Calculated properties

Formula & System & Method & Remark & N 1s CLS vs. the N site with one Hf and 2 C as bonded neighbours in gas-phase TDMAHf [eV] \\
\hline
hydroxylated monoclinic ZrO2(-111), with 4.5 bridging OH per nm² & N atom (in C4H12HfN2; bonded to 2 C and Hf; accepting an H bond from O) of the adsorbed product of the step O-H* + O-Hf(NMe2)3* → (O)2Hf(NMe2)2* + HNMe2 (earlier: Hf(NMe2)4 binds at O-H and loses NMe2 as HNMe2), coverage 0.75 per nm² & HSE06 ΔSCF on r2SCAN+rVV10 geometries & not checked against measurements; the product may have lower forms & -0.63 \\